Calculated properties

We ran r2SCAN on Mg3Rh3Bi (R-3m) and found that its L* value is 82, its a* (CIELAB colour) is -4, its color parameter b* is 7 and its CIE 1976 a,b chroma is 8.

When IrNb3Te6 (P6_322) is calculated with r2SCAN, the L* value is 70, the a* (CIELAB colour) is 1, the color parameter b* is -5 and the CIE 1976 a,b chroma is 6.